[HSE06] orthorhombic Co4Ge2Si2V3 in Immm, orthorhombic: density of states within about 0.4 eV of the Fermi level = 0.444 states/eV per atom
[rMS-RPBEl] trigonal CGe3Si2 in P3m1, trigonal, external pressure of 8 GPa: density of states within about 0.4 eV of the Fermi level = 0.122 states/eV per atom
[LDA] tetragonal Al3MnNi2 in P4/mmm, tetragonal: density of states within about 0.4 eV of the Fermi level = 0.481 states/eV per atom, largest spin moment on one atom = 2.212 μB
[GFN1-xTB (tight binding)] orthorhombic MoNb2Se8W in Pmm2, orthorhombic, uniaxial strain ε = +2.25% along [100] (remark: doubtful: it relaxed to a cell whose proportions differ from the given one's by over 8%): density of states within about 0.4 eV of the Fermi level = 0.568 states/eV per atom, energy relative to the unstrained cell = 3.143 meV/atom, uniaxial stress, positive in tension = 2.243 GPa
[BEEF-vdW] tetragonal CrLaO4 in I41/a, tetragonal, using the LaMoO4 cell parameters: density of states within about 0.4 eV of the Fermi level = 0.370 states/eV per atom, spin polarisation near the Fermi level = 97.97 %, largest spin moment on one atom = 0.926 μB
[LDA] monoclinic Ag4Mg8Pd2SiSn in C2/m, monoclinic, external pressure of 9 GPa: density of states within about 0.4 eV of the Fermi level = 0.267 states/eV per atom
[r2SCAN] CoAuCu4Sn6 in P-3m1, at 20 GPa: density of states within about 0.4 eV of the Fermi level = 0.324 states/eV per atom
[PBEsol] rhombohedral N8Ti3Y5 in R-3m, rhombohedral, uniaxial strain ε = +0.8% along [1-100]: density of states within about 0.4 eV of the Fermi level = 0.271 states/eV per atom, energy relative to the unstrained cell = 0.831 meV/atom, uniaxial stress, positive in tension = 2.705 GPa
[PBEsol] monoclinic Cu4In4Mg3Pb3 in C2/m, monoclinic, C2/m ordered phase, 100% dissimilar pairs: density of states within about 0.4 eV of the Fermi level = 0.355 states/eV per atom
[r2SCAN+rVV10] trigonal Hf4Se8Te2Zr in P3m1, trigonal, external pressure of 2 GPa: density of states within about 0.4 eV of the Fermi level = 0.161 states/eV per atom
[r2SCAN+rVV10] rhombohedral Se8VZr3 in R-3m, rhombohedral: density of states within about 0.4 eV of the Fermi level = 0.320 states/eV per atom, spin polarisation near the Fermi level = 65.97 %, largest spin moment on one atom = 1.469 μB
[r2SCAN+SOC] monoclinic CGe6Si5 in Pm, monoclinic, external pressure of 6 GPa: density of states within about 0.4 eV of the Fermi level = 0.052 states/eV per atom